Compound & Symmetry & System & Functional & Cell length a [angstrom] & Lattice constant b [angstrom] & Lattice constant c [angstrom] & Density ρ [g/cm^3] & Mean nearest-neighbour distance [angstrom] & Minimum first-shell distance around Al [angstrom] \\
\hline
monoclinic AlBN$_2$ & Cm, monoclinic & +0.5% (010) biaxial strain & rev-vdW-DF2 & 11.39 & 2.672 & 4.934 & 3.086 & 1.595 & 1.872 \\